Computed values

tetragonal Ca2Pt7CuP3 (I-4m2, #119), neutral platinum monovacancy (site 2 of 4), 26 atoms per supercell, pure elements as reference by hybrid DFT (HSE06) (remark: doubtful: it includes the strain energy of another functional's geometry) => defect formation energy 1.99 eV